Computed values

formula  space group  system  functional  remark  stretching force constant between Pt and Ga (the 3 nearest Ga) [eV/Å²]  stretching force constant between Pt and As (the 3 nearest As) [eV/Å²]
zinc-blende GaAs  F-43m  interstitial Pt, neutral  DFT-HSE06  rough, as an atom is too loosely held to be harmonic  4.8  4.6